Computed values

AgHg2AlS4 (I-42m, tetragonal), point defect Li_i
functional: a hydrogen-like model (on r²SCAN's band mass)
remark: a hydrogen-like estimate
donor depth below E_c: 0.01 eV
trap depth of the deepest defect level, relative to the nearest band edge: 0.01 eV

Hg4BeSe5 (I-4, tetragonal), (210) surface plane
functional: HSE06, as a correction to r²SCAN+rVV10
HSE06-calculated ionization energy (IE): 5.86 eV
E_vac − E_C (HSE06): 5.25 eV

YTa3N6 (P21/m, monoclinic)
functional: r2SCAN meta-GGA
magnetization M: 0.00 μ_B/atom

Co(H2PO2)Cl·H2O (Pbca, orthorhombic)
functional: r²SCAN+rVV10
calculated density: 2.66 g/cm3
decomposition energy ΔE_d (compound minus competing phases): 78 meV per atom
atomisation energy per atom: 3.90 eV per atom

KZnSb (P63/mmc, hexagonal)
functional: r²SCAN+rVV10
heat of formation: -0.50 eV per atom

Mn5Si (C2/m, monoclinic)
functional: r2SCAN meta-GGA
volume per atom: 12.5 Å^3/atom

Ti4As3 (I-43d, cubic)
functional: DFT (PBEsol)
heat of formation: -0.97 eV per atom

Ba3Ag4Cd4 (Immm, orthorhombic), point defect v_Ba (q = 0), Ba-rich
functional: r2SCAN meta-GGA
formation enthalpy: 2.00 eV

ZnMnO3 (R3c, rhombohedral), (11-20) surface plane
functional: r2SCAN meta-GGA
IP: 6.67 eV

NaTaN2 (R-3m), neutral N vacancy
functional: r²SCAN with the RPA's correction
RPA-corrected E_f(V_N): 3.10 eV

SrGaAlTe4 (P4/nbm, tetragonal)
functional: r²SCAN+rVV10
heat of formation: -0.94 eV per atom

Gd3Co4Ge4 (Immm, orthorhombic)
functional: r2SCAN meta-GGA
calculated density: 8.65 g/cm3
decomposition energy ΔE_d (compound minus competing phases): 44 meV per atom
atomisation energy per atom: 4.76 eV per atom
N(E_F): 0.34 per eV per atom